According to HSE06 hybrid DFT, Ca₇CrV₈O₁₆ (P1, no. 1) has a mass density of 4.53 g cm⁻³ and an energy relative to competing phases of 46 meV atom⁻¹.
According to r2SCAN meta-GGA, the (1 1 1) facet of L12 Pd₃Pb (remark: on (111), next to Pd) has an Ea(H₂S* dissociation, r2SCAN) of 0.30 eV, an EFS(H₂S dissociation, adjacent fragments, r²SCAN) of -1.00 eV and a r2SCAN transition-state energy for H₂S dissociation of -0.42 eV.
According to r2SCAN+rVV10, Pr₂CoSn₄ (Amm2, no. 38) has a shear elastic modulus of 41 GPa and a modulus of elasticity of 103 GPa.
At the r2SCAN meta-GGA level, Ba₇CdGa₃₂O₅₆ (C2, no. 5) shows an E_form of -2.24 eV per atom.